Relaxed structures from a DFT study of P on Ge's site next to a vacancy of Ge in Ge (Fd-3m)

They can include metastable forms and reference structures, such as a clean host or a free molecule. Learned potentials proposed many of the starting structures, and made any amorphous part.

A periodic cell (Ge254P, charge -2, net moment 1 μB), relaxed in r2SCAN:
255
Lattice="-11.352 11.352 11.352 11.352 -11.352 11.352 11.352 11.352 -11.352" pbc="T T T"
Ge 8.513 8.513 -8.513
Ge 9.938 9.935 -7.102
Ge 7.097 12.77 -7.097
Ge 8.486 5.658 -5.66
Ge 14.185 5.68 -5.681
Ge 5.676 8.505 -5.677
Ge 11.35 8.514 -5.675
Ge 8.516 11.35 -5.677
Ge 5.678 14.191 -5.678
Ge 4.257 7.082 -4.258
Ge 9.923 7.087 -4.267
Ge 7.095 9.927 -4.258
Ge 4.259 12.771 -4.259
Ge 5.661 5.615 -2.874
Ge 14.184 2.839 -2.839
Ge 11.339 5.674 -2.838
Ge 2.842 8.51 -2.842
Ge 8.502 8.495 -2.836
Ge 11.351 11.347 -2.833
Ge 5.683 11.351 -2.835
Ge 2.84 14.191 -2.84
Ge 2.826 19.873 -2.826
Ge 1.461 1.517 -1.461
Ge 4.156 4.224 -1.469
Ge 9.907 4.24 -1.44
Ge 15.606 4.258 -1.419
Ge 1.41 7.114 -1.41
Ge 7.064 7.059 -1.435
Ge 12.765 7.093 -1.417
Ge 4.258 9.932 -1.42
Ge 9.927 9.922 -1.415
Ge 1.42 12.773 -1.42
Ge 7.107 12.769 -1.407
Ge 4.263 15.611 -1.417
Ge 1.423 18.439 -1.423
Ge 5.642 2.814 -0.073
Ge 11.337 2.839 -0.01
Ge 17.028 2.833 -0.006
Ge 0.002 2.854 -0.002
Ge 2.821 5.68 -0.005
Ge 8.507 5.669 -0.011
Ge 14.19 5.681 0.005
Ge -0.006 8.527 0.006
Ge 5.679 8.507 -0.006
Ge 11.357 8.519 0.012
Ge 2.84 11.353 -0.001
Ge 8.535 11.353 0.021
Ge -0.003 14.186 0.003
Ge 5.684 14.191 0.007
Ge 2.836 17.023 0.004
Ge 0.006 19.865 -0.006
Ge -1.413 1.422 1.412
Ge 4.254 1.417 1.396
Ge 9.896 1.412 1.38
Ge 15.606 1.417 1.416
Ge 7.061 4.243 1.373
Ge 1.412 4.267 1.426
Ge 12.763 4.256 1.414
Ge 18.442 4.254 1.417
Ge -1.423 7.1 1.423
Ge 4.254 7.093 1.412
Ge 9.928 7.091 1.415
Ge 1.416 9.942 1.424
Ge 7.1 9.928 1.419
Ge -1.429 12.78 1.428
Ge 4.259 12.772 1.422
Ge 1.417 15.607 1.422
Ge -1.417 18.451 1.416
Ge 0.007 0 2.829
Ge 5.674 0.002 2.823
Ge 11.331 0.001 2.817
Ge 17.028 -0.002 2.835
Ge -2.835 2.837 2.834
Ge 2.842 2.836 2.827
Ge 8.494 2.839 2.811
Ge 14.186 2.838 2.835
Ge -0.004 5.681 2.845
Ge 5.676 5.67 2.824
Ge 11.354 5.682 2.84
Ge 17.028 5.672 2.835
Ge -2.841 8.515 2.84
Ge 2.836 8.513 2.836
Ge 8.526 8.519 2.842
Ge -0.009 11.354 2.841
Ge 5.681 11.351 2.839
Ge 2.834 14.187 2.843
Ge -0.006 17.025 2.842
Ge -2.862 14.172 2.862
Ge 4.26 -1.418 4.248
Ge 7.092 1.418 4.247
Ge 12.759 1.417 4.244
Ge 9.921 4.256 4.241
Ge 7.098 7.092 4.249
Ge 1.418 18.457 4.244
Ge 9.932 -1.424 4.252
Ge 15.61 -1.424 4.256
Ge 1.425 1.419 4.251
Ge -1.418 4.254 4.261
Ge 4.257 4.256 4.251
Ge 15.604 4.259 4.258
Ge -4.256 7.084 4.255
Ge 1.416 7.1 4.263
Ge 12.774 7.107 4.261
Ge -1.432 9.942 4.265
Ge 4.257 9.933 4.257
Ge 9.958 9.936 4.264
Ge -4.324 12.838 4.323
Ge 1.409 12.774 4.263
Ge 7.104 12.77 4.26
Ge -1.437 15.612 4.257
Ge 4.257 15.611 4.256
Ge -4.254 18.44 4.253
Ge 5.678 -2.84 5.673
Ge 11.358 -2.845 5.672
Ge 2.842 -0.001 5.674
Ge 8.513 -0.001 5.671
Ge 14.187 -0.001 5.669
Ge 0.005 2.833 5.676
Ge 5.678 2.838 5.673
Ge 11.344 2.839 5.667
Ge -2.836 5.672 5.676
Ge 2.84 5.675 5.675
Ge 8.517 5.679 5.675
Ge 14.194 5.684 5.68
Ge -5.658 8.515 5.659
Ge -0.008 8.518 5.676
Ge 5.679 8.512 5.674
Ge 11.38 8.536 5.696
Ge -2.877 11.354 5.657
Ge 2.832 11.351 5.677
Ge 8.529 11.354 5.678
Ge -0.02 14.188 5.68
Ge 5.678 14.19 5.674
Ge -4.336 15.527 7.001
Ge 7.1 -7.096 7.094
Ge 4.255 -4.257 7.093
Ge 9.939 -4.259 7.097
Ge 1.42 -1.419 7.093
Ge 7.094 -1.419 7.095
Ge 12.772 -1.42 7.094
Ge -1.417 1.417 7.097
Ge 4.258 1.42 7.096
Ge 9.93 1.42 7.093
Ge -4.258 4.259 7.1
Ge 1.419 4.258 7.098
Ge 7.096 4.259 7.094
Ge 12.769 4.259 7.089
Ge -7.094 7.115 7.093
Ge -1.432 7.105 7.099
Ge 4.258 7.095 7.097
Ge 9.946 7.103 7.09
Ge 1.41 9.935 7.1
Ge 7.103 9.934 7.091
Ge -4.318 9.979 7.107
Ge -1.454 12.768 7.088
Ge 4.255 12.772 7.093
Ge 1.409 15.61 7.09
Ge 12.821 -7.128 7.195
Ge -5.96 11.501 8.199
Ge 5.677 -5.677 8.512
Ge 11.357 -5.672 8.53
Ge 2.836 -2.838 8.517
Ge 8.516 -2.839 8.515
Ge 5.675 -0.001 8.52
Ge 11.352 0.001 8.512
Ge -2.835 2.838 8.517
Ge 2.839 2.839 8.52
Ge 8.509 2.835 8.517
Ge -5.681 5.684 8.51
Ge -0.005 5.681 8.514
Ge 5.681 5.68 8.519
Ge 11.348 5.671 8.516
Ge -2.869 8.539 8.494
Ge 2.834 8.514 8.515
Ge 8.535 8.528 8.514
Ge -0.019 11.359 8.506
Ge 5.678 11.351 8.509
P -8.463 14.138 8.463
Ge -2.894 14.195 8.487
Ge -7.053 9.979 9.849
Ge -4.384 12.721 9.784
Ge 9.926 -7.085 9.939
Ge 7.088 -4.252 9.935
Ge 4.252 -1.417 9.941
Ge 9.927 -1.41 9.935
Ge 1.421 1.415 9.942
Ge 7.089 1.422 9.943
Ge -1.415 4.256 9.941
Ge 4.261 4.258 9.943
Ge 9.93 4.255 9.935
Ge -4.261 7.107 9.93
Ge 1.417 7.093 9.939
Ge 7.108 7.105 9.933
Ge -1.442 9.938 9.924
Ge 4.258 9.934 9.932
Ge 9.97 9.96 9.922
Ge 1.409 12.767 9.93
Ge 7.1 12.771 9.927
Ge -2.84 5.681 11.35
Ge -5.696 8.535 11.325
Ge -0.012 8.519 11.347
Ge -8.493 11.368 11.29
Ge -2.907 11.374 11.282
Ge 8.523 11.352 11.345
Ge 8.506 -5.671 11.355
Ge 5.676 -2.834 11.36
Ge 2.846 0.007 11.37
Ge 8.511 0.002 11.36
Ge 0.009 2.839 11.366
Ge 5.672 2.837 11.371
Ge 2.837 5.674 11.364
Ge 8.51 5.673 11.358
Ge 5.675 8.514 11.353
Ge 2.832 11.347 11.352
Ge -4.264 9.936 12.746
Ge -9.923 9.96 12.734
Ge 4.253 -4.247 12.784
Ge 1.428 -1.414 12.793
Ge 7.087 -1.41 12.783
Ge -1.38 1.412 12.807
Ge 4.264 1.416 12.805
Ge 1.439 4.24 12.796
Ge -4.241 4.256 12.782
Ge 7.095 4.26 12.788
Ge -7.091 7.102 12.758
Ge -1.415 7.091 12.775
Ge 4.266 7.088 12.779
Ge 1.414 9.922 12.776
Ge 7.101 9.935 12.766
Ge 2.858 -2.813 14.221
Ge 5.695 0.003 14.227
Ge -2.811 2.839 14.209
Ge 2.864 2.844 14.244
Ge -5.676 5.679 14.187
Ge 0.011 5.669 14.197
Ge 5.66 5.659 14.216
Ge -8.515 8.528 14.169
Ge -2.843 8.519 14.178
Ge 2.836 8.495 14.202
Ge 0.069 0.022 14.258
Ge -1.373 4.243 15.642
Ge -4.25 7.092 15.606
Ge 1.435 7.059 15.64
Ge 4.246 -1.373 15.669
Ge 1.568 1.371 15.735
Ge 4.351 4.177 15.685
Ge 2.874 5.615 17.042
Ge -2.825 5.67 17.027
Ge 0.072 2.815 17.062
Ge 3.153 0.149 17.308
Ge 5.428 2.56 17.272
Ge 1.505 -1.372 18.406
Ge -1.397 1.417 18.45
Ge 0.062 0.017 19.845
Ge -2.827 2.836 19.862
